DFT results

Calculations on the F-decorated Σ7 (321)[-111] symmetric tilt GB in CsCl-type NiAl, with F in interstitial sites (number of solute atoms per unit GB area = 1.09 nm⁻²) with LAK + Landauer transport (remark: the same calculation in r2SCAN missed its lab check on pure metals' clean boundaries; may not be converged) yield an increase in resistance-area product over the clean boundary of 0.126 fΩ m².

With r²SCAN, we obtain for an O atom (bonded to 3 In and 1 Zn; 2.69 Å from the defect) at an O vacancy holding one H (charge -1; as H on metal; the missing O was bonded to 3 In and 1 Zn; nearest metals In at 2.1 Å, In at 2.1 Å, In at 2.4 Å, Zn at 2.4 Å and Zn at 3.0 Å) in amorphous InGaZnO4 (remark: not checked against measurements; a learned potential made the glass; it may ionize in a larger cell; metals trap two of the electrons, and in HSE06 such forms are almost never as stable as charge +1; without the cell's charged background, about 0.2 eV higher per unit of positive charge; with the core hole its sign may differ) an initial-state O 1s core-level binding energy shift relative to the O average in the defect-free film of -0.14 eV and an initial-state chemical shift of the O 1s XPS binding energy from the same atom's defect-free value of -0.01 eV.

With r²SCAN, we obtain for Rh_N in Nb2N [P-31m] (lowest-energy inequivalent site) (remark: not checked against measurements) a dissolution energy of Rh with bulk Rh and N2 as reference states of 6.50 eV.

Calculations on single Pb atom on freestanding h-BN monolayer with a 21.8° tilt grain boundary of pentagon-heptagon (5-7) pairs containing N-N bonds (deposited from above, final relaxed position, 96 atoms in the periodic sheet) with HSE06+rVV10 on r²SCAN+rVV10 geometries (remark: the cell has a second, opposite boundary) yield a highest occupied molecular orbital (HOMO) energy with respect to the vacuum on the atom's side of the sheet of -5.61 eV and an E_LUMO − E_vac (atom side) of -2.73 eV.